First-principles data

Crystal; Symmetry; Theory; Formation energy [eV per atom]
LuAsO4; I41/amd; r2SCAN meta-GGA; -2.61
Ca3Ta2O3S4; P63, no. 173; HSE06 hybrid DFT; -2.21